DFT results

At the DFT-HSE06 level, AgCdCl6Y (space group P-31c) shows a calculated Eg^dir of 4.30 eV and a calculated band-gap energy (incl. SOC) of 4.26 eV.
At the r2SCAN+rVV10 level, AgNa2PaTe4 (space group P2/m) shows a calculated Eg^dir of 0.33 eV and a calculated band-gap energy (incl. SOC) of 0.14 eV.
At the DFT-HSE06 level, C-type CrP3O9 (space group Cc) shows a calculated Eg^dir of 5.21 eV.
At the r2SCAN+rVV10 level, Br4CdCsLi (space group P21/m) shows a calculated Eg^dir of 3.49 eV.